DFT results

[HSE06 on r2SCAN geometries] amorphous InGaO_x (In/Ga = 3/1), In atom (bonded to 5 O and 1 H; to 6 O without the defect; 2.06 Å from the defect) at interstitial H (charge -1; as H on metal; nearest metals In at 1.8 Å, In at 2.1 Å, In at 2.8 Å, In at 2.9 Å and In at 3.5 Å) (remark: such values missed their lab check, which had only other elements; a learned potential made the glass; usually not the lowest form at this charge): quadrupole coupling C_Q of ¹¹⁵In = 169 MHz